First-principles data

Crystal & Space group & Theory & Remark & net magnetization [μB per atom] \\
\hline
ZnPH & Cc & DFT (r2SCAN) & - & 0.00 \\
ScNiSi & P4/nmm & DFT (r2SCAN) & the magnetic order is undecided & 0.22 \\
ordered SrMg$_{0.5}$Hg$_{1.5}$Bi$_2$ & P3m1 & r2SCAN+rVV10 & - & 0.00 \\
K$_2$TlBi & P6$_3$mc & DFT (PBE) & - & 0.00 \\
UNiGa$_2$ & Cmcm & DFT (r2SCAN) & - & 0.00 \\
Ba2ScUO6 & Fm-3m & DFT (PBE) & - & 0.10 \\
Zr$_5$SnSb$_3$ & Cmcm & DFT (r2SCAN) & - & 0.00 \\
Ba3MnSbF5 & P4/nmm & r2SCAN+U & - & 0.00 \\
Co2NiPtN & P4/mmm & DFT (PBE) & - & 0.80 \\
TiRh6B3 & P63mc & DFT (r2SCAN) & - & 0.00 \\
KSbTeSe & Pm & r2SCAN+rVV10 & - & 0.00 \\
Fe$_2$PoO$_5$ & P4/mmm & r2SCAN+U & - & 0.00 \\
Tl$_2$HgSb$_2$Te$_5$ & Cm & r2SCAN+rVV10 & - & 0.00 \\
Ni$_2$ZnSi & P2$_1$ & DFT (r2SCAN) & - & 0.00 \\
Cu2CrOsO6 & R3 & DFT (r2SCAN) & the magnetic order is undecided & 0.20 \\
CoSbF$_6$ & R-3 & r2SCAN+U & - & 0.26 \\